{"formula": "orthorhombic ZrO₂", "sg": "#29", "case": "polar orthorhombic structure, axes b < c < a, in shear on (001) along [010], other stresses relaxed", "xc": "PBEsol", "remark": "not checked against measurements", "engineering shear strain γ at the ideal shear strength [%]": 9.6}